N in-diffusion at the Si-terminated (10-11) surface of hexagonal MoSi2, weakest-bound N_ads of 7 per cell (9.8 atoms nm⁻²), starting in the first 2.15 Å below the surface and ending 2.15–4.3 Å below it, both at minimum-energy sites, coadsorbates staying on the surface by RPBE on rescaled rev-vdW-DF2 geometries (remark: not checked against measurements; the layer reconstructs the surface, and other reconstructions may be lower; a whole plane shifted sideways, so it may depend on the slab's size) → overall barrier height excluding zero-point energy 2.61 eV
an O vacancy near the interface of amorphous La2O3 on amorphous HfO2, 3.2 Å into the amorphous HfO2 from interface 1, at a site bonded to 4 Hf by HISS (remark: one site in one model; shallow levels aren't counted; the defect moves or rebonds away from this site; a lower structure may be missing) → stable charge state at the VBM of amorphous La2O3 2 e, equilibrium charge state at EF = EC in a-La2O3 0.00 e
amorphous In-Ga-Zn oxide (In:Ga:Zn = 3:1:1), O atom (bonded to 2 In, 1 Ga and 1 Zn; 3.55 Å from the defect) at an O vacancy (charge 0; the missing O was bonded to 3 In and 1 Zn; nearest metals In at 2.0 Å, In at 2.1 Å, Zn at 2.5 Å, In at 2.7 Å and Zn at 2.9 Å) by HSE06 on r2SCAN geometries (remark: such values missed their lab check; a learned potential made the glass; it may ionize in a larger cell; the sign means little, as η is near 1) → electric quadrupole coupling constant C_Q of the O-17 nucleus -2.23 MHz
Cs adatom on free-standing monolayer 2H-MoS2 by hybrid DFT (HSE06) (remark: a shallow level, mostly set by the cell's size; depends on the cell's size; such values missed their lab check) → (1+/0) donor level above the valence band 1.78 eV, (1+/0) donor level below the conduction band 0.44 eV, (+1/0) charge transition level relative to the vacuum level -4.59 eV
gaseous GaH(OMe), name: hydrido(methoxo)gallium by G0W0@ωB97X-D3(BJ)//ωB97X-D3(BJ) (remark: not checked against measurements) → ionisation energy of occupied level 7, counted from the highest, degenerate levels grouped 15.2 eV, ionisation energy of occupied level 8, counted from the highest, degenerate levels grouped 16.2 eV, ionisation energy of occupied level 9, counted from the highest, degenerate levels grouped 21.9 eV, ionisation energy of occupied level 10, counted from the highest, degenerate levels grouped 26.5 eV, ionisation energy of occupied level 11, counted from the highest, degenerate levels grouped 30.3 eV
wurtzite AlN in P63mc, C on Al's site, net spin 0 μB at charge -1 and 1 μB at charge -2, in a metastable form at charge -1 by HISS (remark: it has rearranged away from the named sites; one charge is never the lowest (negative U); other motions may carry the capture; one vibration describes it poorly; from an extrapolated curve; such barriers missed their lab check, and real ones can be far lower) → activation barrier for capture of a hole at charge -2, Marcus model 1.00 eV
freestanding ZrO2 membrane with (101) faces and 6 cation layers, derived from the tetragonal P42/nmc polymorph, indexed on a 3.6 × 3.6 × 5.2 Å cell, bare, doped with 1 N for O and 1 F for O per 45 Å² cell, dopants in the second cation layer by one-shot HSE06 on r2SCAN+rVV10 orbitals and geometries (remark: not checked against measurements; the k-mesh can miss a band edge) → E_vac − E_VBM at the surface closest to the dopants 7.32 eV, IE (face away from the dopants) 7.89 eV, electron affinity Eea of the film face nearer the dopant atoms 2.14 eV, electron affinity Eea of the film face away from the dopants 2.71 eV, calculated bandgap (counting any surface states) 5.18 eV
supported Bi_2 cluster on bare InP(110), lowest-energy 3D or upright configuration by r2SCAN+rVV10 → closest Bi···Bi contact within the cluster 2.93 Å, closest contact with a surface P atom 2.72 Å, sum of the Bader charges of the cluster atoms 0.09 e, total Hirshfeld spin moment of the cluster 1.8 μB, energy to detach the cluster from the support with its shape held frozen (positive if bound) 1.35 eV
Si3Ge (P-4m2) with Ga on 0.694% of the Si sites (2.5×10²⁰ cm⁻³), ordered alloy, periodic array of neutral dopants, site beside 2 Si and 2 Ge, at the undoped r2SCAN lattice, site symmetry mm2, no spin-orbit coupling by LAK on r2SCAN geometries (remark: not checked against measurements; another form is close in energy, and other methods may prefer it) → Fermi level position below the valence band maximum of the undoped host at the same hole concentration with a jellium background 0.143 eV
tetragonal STO in I4/mcm, Ru_Ti center, charge +1, spin 3/2, about C1 symmetry, nucleus: O with 1 Ru at 1.90 Å, 1 Ti at 2.09 Å and 2 Sr at 2.72 Å, 1.9 Å from the atom with the most spin by hybrid DFT (HSE06) (remark: some of the distortion may be the host's own) → ¹⁷O isotropic hyperfine coupling constant -4.23 MHz, uniaxial hyperfine constant b of the oxygen-17 nucleus (A∥ = a + 2b) 5.40 MHz, nuclear quadrupole coupling constant of ¹⁷O -4.48 MHz, quadrupolar asymmetry parameter ηQ 0.03, Voronoi spin population of the atom 0.177 electrons, net s-electron spin within the atom's projector augmented-wave sphere 0.003 electrons
bilayer of GaSe-type GaInTe2 (Te-In-Ga-Te from the bottom) on GaSe-type GaInTe2 (Te-Ga-In-Te from the bottom) in AbbA BccB stacking, stacking sequence read from the bottom up, capital letters denote anions by rev-vdW-DF2 (remark: not checked against measurements; sensitive to the choice of valence shells) → interlayer spacing d (between the facing atomic planes) 3.294 Å
amorphous gallium-zinc oxide (2:1 Ga:Zn), Zn atom (bonded to 5 O; to 6 O without the defect; 3.70 Å from the defect) at interstitial H (charge -1; as a hydroxyl; nearest metals Ga at 2.4 Å, Zn at 2.5 Å, Zn at 2.6 Å, Zn at 2.6 Å and Ga at 2.7 Å) by LAK on r2SCAN geometries (remark: such values missed their lab check; a learned potential made the glass; metals trap two of the electrons; includes a lasting rearrangement of the glass) → ⁶⁷Zn C_Q 24.4 MHz
Si-Ge oxidation reaction of Si(OH)2F-GeH3 (a molecular model of SiGe) with aqueous peroxyacetic acid, 3 extra explicit H2O, [etchant] = 1 M, multistep oxidation pathway by LC-ωPBE-D3(BJ)/SMD//B3LYP-D4 (remark: this method missed its lab check; ωB97M-V's barriers for Ge and SiGe are far above those from measured etch rates) → largest free energy barrier at 25 °C measured from the reactants or any preceding minimum 85.8 kJ/mol, log10 of the Eyring rate constant per bond (s⁻¹) at 25 °C and 1 M etchant -2.2
(2×1)-reconstructed Si(100) surface with each dimer atom capped by a single H, etch step (*Si)2(*SiH)Si• + CF4(g) → (*Si)2(*SiH)SiF + CF3(g) (the dangling bond taking F from CF4), 1.18 nm² surface cell by transition-state theory on rev-vdW-DF2//r2SCAN+rVV10 (remark: r2SCAN+rVV10 missed its lab check on barriers; semilocal DFT tends to lower or remove radicals' barriers) → log₁₀ of the barrier-crossing rate (s⁻¹ per free site) from the gas phase at 25 °C and 1 Torr -12.2, log₁₀ of the barrier-crossing rate (s⁻¹ per free site) from the gas phase at 250 °C and 1 Torr -5.4, log₁₀ of the barrier-crossing rate (s⁻¹ per free site) from the gas phase at 600 °C and 1 Torr -1.6, log10(k/s⁻¹) for barrier crossing from the adsorbed state at 25 °C -4.6, log10(k/s⁻¹) for barrier crossing from the adsorbed state at 250 °C 2.9
amorphous indium-zinc oxide (1:2 In:Zn), O atom (bonded to 2 In and 2 Zn at 1.98 to 2.22 Å) (the higher in coupling of 2 such), quenched structure 7, no defects by DFT (r2SCAN) (remark: such values missed their lab check; a learned potential made the glass) → electric quadrupole coupling constant C_Q of the O-17 nucleus 2.75 MHz, ηQ 0.52
Sb diffusion along the coincidence interface of Ru(0001) with Ti-terminated TiN(111), matched at 16:13 surface cells, rotated by 13.9°, TiN strained by 0.3% and 0.3% by DFT (r2SCAN) (remark: this method missed its lab check; an idealized interface) → Em of the Sb–vacancy complex on Ru sites, ∥ [2-1-10] 2.44 eV, Em of the Sb–vacancy complex on Ru sites, ∥ [01-10] 2.44 eV
amorphous GeO2, reaction Ge-O + HCl → Ge-Cl + H-O of one molecule with one Ge-O bond, at one 1.75 Å bond picked for a low transition state, with the attacked Ge bonded to 4 O, and the leaving O to 2 Ge at an angle of 128° to the bond, at the transition state by r2SCAN+rVV10 (remark: a learned potential made the glass; other bonds change too; the highest of 2 saddles; a higher saddle may lie on the way) → atoms-in-molecules (AIM) charge on the Ge undergoing attack 2.45 e, leaving O Bader charge -1.28 e, Bader effective charge of the Cl atom originating from the molecule -0.56 e, Bader charge of the transferred hydrogen 0.69 e
quartz (silica) in P3221, Pb_Si center, charge -1, spin 1/2, about C1 symmetry, nucleus: O with 1 Si at 1.58 Å and 1 Pb at 2.13 Å, 2.13 Å from the atom with the most spin by r2SCAN on HSE06 geometries → Voronoi spin population of the atom 0.187 electrons
gas-phase dissociative ionization e⁻ + ScCp2(SH) → ScCp(SH) + Cp⁺ + 2 e⁻ by PBE0-D3(BJ)//ωB97X-D3(BJ) (remark: not checked against measurements) → reaction threshold energy from thermochemistry at 0 K 12.52 eV
amorphous phase of Si4O5N2, reaction Si-N + H2 → Si-H + H-N of one molecule with one Si-N bond, reacting bond 1.84 Å, picked for a low TS and a low product, attacked Si CN = 3 O + 1 N, leaving N CN(Si) = 3, angles to the bond 110°/142° by r2SCAN on r2SCAN+rVV10 geometries (remark: barely checked against measurements; a learned potential made the glass; probably about 0.2 eV too low, to judge by coupled cluster on molecules) → E(TS) − E(free molecule) − E(empty glass) 1.32 eV, activation energy relative to the molecule's lowest-energy state next to the bond 0.89 eV
Rh(hfac)(CO)2 adsorbed on Rh(211) precovered with 5.6 NH per nm², 1.78 nm² cell, hfac: hexafluoroacetylacetonate by rev-vdW-DF2 (remark: this method missed its lab check on clean surfaces) → adsorption energy, with more negative values meaning stronger binding -2.60 eV
amorphous Ga2O3, Ga atom (bonded to 5 O at 1.90 to 2.02 Å), defect-free, quenched sample 6 by DFT (r2SCAN) (remark: such values missed their lab check; a learned potential made the glass; the sign means little, as η is near 1) → ⁷¹Ga C_Q -18.5 MHz, ηQ 0.96
molybdenum mononitride in Pnma, vacancy-mediated migration of Ir, substituting for Mo, with an Mo vacancy partner, cell setting b < c < a, rich conditions bounded by the elemental phases or by spontaneous vacancy formation, other compounds neglected by RPBE on r2SCAN geometries (remark: the same calculation in r2SCAN missed its lab check; the perfect host can distort, which makes this less sure; diffusion in real samples may be far faster) → Q with thermal equilibrium vacancies (Mo-rich limit) 2.70 eV, Q with thermal equilibrium vacancies (N-rich limit) 2.26 eV
aminated (001)-oriented monoclinic HfO2 with surface densities of 3.8 nm⁻² for bridging NH2 and 3.8 nm⁻² for bridging OH, Mo atom (in F5Mo; bonded to 5 F, and to O of the surface) of reacted MoF6 (split into F5Mo (on O) and F (on Hf)), surface concentration Γ = 0.95 nm⁻² by r2SCAN ΔSCF on r2SCAN+rVV10 geometries (remark: not checked against measurements; the surface is metastable, as it has a lower form; other products may be lower; less sure for a transition metal in a compound) → initial-state contribution to the Mo 3d5/2 core-level shift relative to Mo bonded to 6 F in gas-phase MoF6 -2.93 eV